Formula	Symmetry	Case	Method	Remark	Result
In-Zn-O in the amorphous phase (In:Zn at. ratio 5:1)	-	mean spectrum of 8 random O atoms, non-defective cell, melt-quench realization 2, spectrum broadened by 1 eV, photon energies calibrated using the experimental ZnO peak	r2SCAN with half a core hole	such values missed their lab check; a learned potential made the glass	onset of the O K-edge absorption (where the cross-section reaches 0.25 Mb) 531.19 eV; centroid of the O K-edge absorption (over 528 to 548 eV) 538.45 eV; peak energy of the O K-edge absorption (1st of 2 peaks) 533.6 eV; peak energy of the O K-edge absorption (2nd of 2 peaks) 537.9 eV
Pt	Fm-3m	Y on Pt's site at the top of the slip by 1/6[11-2] on (111)	PBEsol on r2SCAN geometries	not checked against measurements	segregation energy (on the site nearest the fault plane, negative if bound) -0.254 eV
ordered Hf0.5Zr0.5O2	Pc	Ti_Hf center, spin state with total moment 1 μB for defect charge -1 and 2 μB for defect charge -2	HISS + one-dimensional multiphonon theory with HSE06 coupling	such values missed their lab check badly, and real capture can be far faster	direct multiphonon capture cross-section at 300 K (electron capture at charge -1) 6.5e-17 cm²
α-Al2O3	R-3c	La_Al–V_O center, charge +1, spin 1/2, about C1 symmetry, nucleus: Al with 5 O at 1.78 to 2.00 Å, 2.94 Å from the atom with the most spin	PBEsol on HSE06 geometries	-	net spin on the atom (in its Voronoi cell) 0.152 electrons
clean Nb(110)	-	reaction N2H4 → NHNH2* + H* (dissociative adsorption), slab model with a 1.23 nm² lateral cell	RPBE//r2SCAN+rVV10	not checked against measurements	adsorption energy before reaction (negative if bound) -0.82 eV; reaction energy (from the separated reactants to the product) -1.83 eV; reaction energy (from the separated reactants to the product, at the best site found) -2.28 eV
monoclinic HfO2	P21/c	In_Hf–Ta_Hf center, charge +1, spin 1/2, about C1 symmetry, nucleus: Hf with 7 O at 2.03 to 2.20 Å, 2.14 Å from the atom with the most spin	HSE	-	net spin on the atom (in its Voronoi cell) -0.014 electrons; net s spin on the atom (in its PAW sphere) -0.001 electrons; net p spin on the atom (in its PAW sphere) -0.001 electrons; net d spin on the atom (in its PAW sphere) -0.014 electrons
threefold-coordinated Ge atom bonded to two Ge and one O, close to the HfO2/Ge(001) interface	-	0.4 Å into the Ge from interface 2, the lower (001) face of Ge against HfO2, total charge 0, reaction: among the atoms of Ge-H + HF, a step that breaks Ge-H, O-Hf, Hf-O, O-H and Hf-F and forms Ge-F, Hf-O and H-H	r2SCAN+rVV10	one path at one site in one model; a more direct path may be much lower; an end point may not be fully relaxed; may include a change elsewhere in the stack; the climb out of an intermediate well exceeds this barrier; more than one step, with one saddle converged; not checked against measurements	reverse barrier 0.20 eV
α-cristobalite SiO2(101) with 4.9 NH2 per nm²	-	etch step (*O)3Si(NH2) + HCl(g) → (*O)2SiCl(NH2) + *OH (HCl breaking the Si-O back bond), 1.63 nm² cell	HSE06-D3(BJ)//r2SCAN+rVV10	r2SCAN+rVV10 missed its lab check on barriers; a higher saddle may lie on the way; the surface is metastable, as it has a lower form	transition-state energy (relative to the separated reactants) 1.11 eV; reverse barrier 0.34 eV
β-Si3N4	-	Rh_i center, charge +1, spin 1, about S6 symmetry, nucleus: Si with 4 N at 1.71 to 1.76 Å, 2.81 Å from the atom with the most spin, mean of 6 alike	r2SCAN on HSE06 geometries	the isotropic part lacks core polarization	isotropic ²⁹Si hyperfine coupling a 0.87 MHz; axial ²⁹Si hyperfine coupling b (A∥ = a + 2b) -0.56 MHz
F adsorbed on Cu(110)	-	lowest-energy site at a coverage of 1.8 F/nm²	r2SCAN+rVV10 on rescaled rev-vdW-DF2 geometries	the same calculation in rev-vdW-DF2 missed its lab check on pure metals; has an imaginary mode, so a lower structure may lie near	adsorption energy (F taken from gaseous HF minus ½ H2, negative if exothermic) -0.73 eV
cyclo[C(CH2)CHCHCHCH](ads) + O(ads) → cyclo[C(CH)CHCHCHCH](ads) + OH(ads) on Rh(100)	-	-	harmonic transition-state theory on r2SCAN+rVV10//rev-vdW-DF2	the same calculation in rev-vdW-DF2 missed its lab check on barriers	log10 of the forward rate constant in s⁻¹ (200 °C, per site at unit coverages) -1.7; log10 of the forward rate constant in s⁻¹ (300 °C, per site at unit coverages) 0.8; log10 of the forward rate constant in s⁻¹ (400 °C, per site at unit coverages) 2.6; log10 of the backward rate constant in s⁻¹ (300 °C, per site at unit coverages) 3.1
a C dangling bond (backed by three C) near the interface of SiO2 on diamond(111)	-	0.9 Å into the diamond from interface 1	TASK	one site in one model; the same calculation in HSE06 failed its lab check on Si and SiC	effective correlation energy U (charge 0) 2.96 eV